{"formula": "cluster of 6 Pt atoms on the bare GaN(101̄0) surface", "case": "lowest form found, unreacted with the surface", "xc": "rev-vdW-DF2", "remark": "the same calculation in r2SCAN+rVV10 missed its lab check; a larger cell may hold a lower, longer shape; the program warned about an electronic state", "binding energy per atom against free atoms (positive if bound) [eV]": 4.89}
{"formula": "cluster of 6 Ni atoms on the bare AlN(101̄0) surface", "case": "lowest form found, unreacted with the surface", "xc": "rev-vdW-DF2", "remark": "the same calculation in r2SCAN+rVV10 missed its lab check; the program warned about an electronic state", "binding energy per atom against free atoms (positive if bound) [eV]": 3.82}
{"formula": "4-atom Mn cluster on the bare m-HfO₂(1̄11) surface", "case": "lowest form found, unreacted with the surface", "xc": "rev-vdW-DF2", "remark": "the same calculation in r2SCAN+rVV10 missed its lab check; its magnetic state differs between methods", "binding energy per atom against free atoms (positive if bound) [eV]": 2.03, "energy to split into adsorbed clusters of 2 and 2 atoms [eV]": 1.47}
{"formula": "a 6-atom Pt cluster on hydroxylated α-Al2O3(0001), with 15.3 bridging OH per nm²", "case": "lowest form found, unreacted with the surface", "xc": "rev-vdW-DF2", "remark": "the same calculation in r2SCAN+rVV10 missed its lab check; the program warned about an electronic state", "binding energy per atom against free atoms (positive if bound) [eV]": 3.88}
{"formula": "a 2-atom Ni cluster on Si(111), with one H on each top Si atom", "case": "lowest form found, including any reaction with the surface", "xc": "rev-vdW-DF2", "remark": "the same calculation in r2SCAN+rVV10 missed its lab check; it reacts with the surface, and a lower structure may well be missing; the program warned about an electronic state", "binding energy per atom against free atoms (positive if bound) [eV]": 3.83}
{"formula": "Nb_5 cluster on an h-BN monolayer", "case": "lowest form found, unreacted with the surface", "xc": "GGA-PBEsol", "remark": "the same calculation in r2SCAN+rVV10 missed its lab check; the program warned about an electronic state", "binding energy per atom against free atoms (positive if bound) [eV]": 4.84}
{"formula": "a 3-atom Nb cluster on bare TiN(100)", "case": "lowest form found, unreacted with the surface", "xc": "GGA-PBEsol", "remark": "the same calculation in r2SCAN+rVV10 missed its lab check; the program warned about an electronic state", "binding energy per atom against free atoms (positive if bound) [eV]": 5.64}
{"formula": "2-atom tungsten cluster supported on monolayer PtSe₂ in the 1T phase", "case": "lowest form found, unreacted with the surface", "xc": "HSE06+D3(BJ)//r²SCAN+rVV10", "remark": "the same calculation in r2SCAN+rVV10 missed its lab check; rests on an intact structure that is metastable against reacting with the surface; the flat form isn't level", "binding energy per atom against free atoms (positive if bound) [eV]": 3.49}
{"formula": "6-atom Pt cluster on clean beta-phase Si₃N₄(0001)", "case": "lowest form found, unreacted with the surface", "xc": "rev-vdW-DF2", "remark": "the same calculation in r2SCAN+rVV10 missed its lab check; the program warned about an electronic state; the surface is metastable, as it has a lower form; the flat form isn't level", "binding energy per atom against free atoms (positive if bound) [eV]": 5.53}
{"formula": "Ni_5 cluster on 1L-WS₂", "case": "lowest form found, unreacted with the surface", "xc": "rev-vdW-DF2", "remark": "the same calculation in r2SCAN+rVV10 missed its lab check; the program warned about an electronic state", "binding energy per atom against free atoms (positive if bound) [eV]": 3.31}
{"formula": "Sn_2 cluster on α-cristobalite SiO₂(101) with 4.9 single silanols per nm²", "case": "lowest form found, unreacted with the surface", "xc": "GGA-PBEsol", "remark": "the same calculation in r2SCAN+rVV10 missed its lab check; the program warned about an electronic state", "binding energy per atom against free atoms (positive if bound) [eV]": 1.62}
{"formula": "3-atom Sb cluster on bare NiSi(010), in the setting Pnma, whose b is the shortest axis", "case": "lowest form found, including any reaction with the surface", "xc": "RPBE", "remark": "the same calculation in r2SCAN+rVV10 missed its lab check; it reacts with the surface, and a lower structure may well be missing; the thin slab distorts; the surface is metastable, as it has a lower form", "binding energy per atom against free atoms (positive if bound) [eV]": 3.01}
{"formula": "Pt6 cluster adsorbed on the bare theta-TaN(0001) surface with Ta termination", "case": "lowest form found, unreacted with the surface", "xc": "GGA-PBEsol", "remark": "the same calculation in r2SCAN+rVV10 missed its lab check; a larger cell may hold a lower, longer shape; the program warned about an electronic state", "binding energy per atom against free atoms (positive if bound) [eV]": 7.67}
{"formula": "a 4-atom W cluster on monolayer WSe2", "case": "lowest form found, unreacted with the surface", "xc": "HSE06+D3(BJ)//r²SCAN+rVV10", "remark": "the same calculation in r2SCAN+rVV10 missed its lab check; the program warned about an electronic state", "binding energy per atom against free atoms (positive if bound) [eV]": 4.15}
{"formula": "Sn_3 cluster on 1L-MoS₂", "case": "lowest form found, unreacted with the surface", "xc": "rev-vdW-DF2", "remark": "the same calculation in r2SCAN+rVV10 missed its lab check; the program warned about an electronic state", "binding energy per atom against free atoms (positive if bound) [eV]": 2.34}
{"formula": "Pt2 cluster on Ir(111)", "case": "lowest form found, unreacted with the surface", "xc": "GGA-PBEsol", "remark": "the same calculation in r2SCAN+rVV10 missed its lab check; the program warned about an electronic state", "binding energy per atom against free atoms (positive if bound) [eV]": 5.58}
{"formula": "adsorbed rhodium cluster of 4 atoms on graphene", "case": "lowest form found, unreacted with the surface", "xc": "r²SCAN+rVV10 in VASP", "remark": "this method missed its lab check", "binding energy per atom against free atoms (positive if bound) [eV]": 2.93}
{"formula": "cluster of 6 Pt atoms on Pt(111)", "case": "lowest form found, unreacted with the surface", "xc": "GGA-PBEsol", "remark": "the same calculation in r2SCAN+rVV10 missed its lab check; a larger cell may hold a lower, longer shape; the program warned about an electronic state", "binding energy per atom against free atoms (positive if bound) [eV]": 5.68}
{"formula": "a 5-atom Pt cluster on bare WC(0001), ending in W", "case": "lowest form found, unreacted with the surface", "xc": "GGA-PBEsol", "remark": "the same calculation in r2SCAN+rVV10 missed its lab check; a larger cell may hold a lower, longer shape; the program warned about an electronic state", "binding energy per atom against free atoms (positive if bound) [eV]": 7.09}
{"formula": "Pt3 adsorbed on clean wurtzite ZnO(101̄0)", "case": "lowest form found, unreacted with the surface", "xc": "rev-vdW-DF2", "remark": "the same calculation in r2SCAN+rVV10 missed its lab check; rests on an intact structure that is metastable against reacting with the surface; the program warned about an electronic state; the flat form isn't level", "binding energy per atom against free atoms (positive if bound) [eV]": 4.05}
{"formula": "a 5-atom Pt cluster on Ru(0001), with a quarter layer of O in hcp hollows (2×2)", "case": "lowest form found, unreacted with the surface", "xc": "GGA-PBEsol", "remark": "the same calculation in r2SCAN+rVV10 missed its lab check; a larger cell may hold a lower, longer shape; rests on an intact structure that is metastable against reacting with the surface; the program warned about an electronic state", "binding energy per atom against free atoms (positive if bound) [eV]": 5.59}
{"formula": "4-atom Ru cluster on the bare m-ZrO₂(1̄11) surface", "case": "lowest form found, unreacted with the surface", "xc": "HSE06+D3(BJ)//r²SCAN+rVV10", "remark": "the same calculation in r2SCAN+rVV10 missed its lab check; the program warned about an electronic state", "binding energy per atom against free atoms (positive if bound) [eV]": 3.49, "energy to split into adsorbed clusters of 2 and 2 atoms [eV]": 1.96}
{"formula": "Pt5 cluster on Cu(100)", "case": "lowest form found, unreacted with the surface", "xc": "GGA-PBEsol", "remark": "the same calculation in r2SCAN+rVV10 missed its lab check; a larger cell may hold a lower, longer shape; the program warned about an electronic state", "binding energy per atom against free atoms (positive if bound) [eV]": 5.99}
{"formula": "Pt_3 on bare Ge(100)-p(2×2) with tilted (buckled) dimers", "case": "lowest form found, including any reaction with the surface", "xc": "rev-vdW-DF2", "remark": "the same calculation in r2SCAN+rVV10 missed its lab check; an atom lies within the surface; it reacts with the surface, and a lower structure may well be missing; the program warned about an electronic state", "binding energy per atom against free atoms (positive if bound) [eV]": 5.87}